Calculated properties

Compound, Symmetry, Method, Result
orthorhombic Y2TiO5, "Pnma, No. 62", DFT-r2SCAN, ⟨q_Bader⟩(Y) 2.26 e; ⟨q_Bader⟩(Ti) 2.28 e; ⟨q_Bader⟩(O) -1.36 e
Cu2MgIn2S5, "Cm, No. 8", r2SCAN+SOC, r²SCAN bandgap including SOC 0.41 eV